First-principles data

When the band of the antisymmetric deformation of CH3 bonded to C (8 modes per cell) at the reacting site after the step O-SiMe3* + [AlMe2(OiPr)]2 → O-Al2Me3(OiPr)2* + SiMe4 (earlier: SiMe3(NMe2) binds at O-H and loses NMe2 as HNMe2) on hydroxylated (101) face of α-cristobalite SiO₂ with 4.9 OH nm⁻² present as single silanols (cell area 1.6 nm²) is calculated with DFT (PBEsol) (remark: not checked against measurements; the product may have lower forms), the infrared intensity per cell for polarization perpendicular to the surface is 14 km/mol.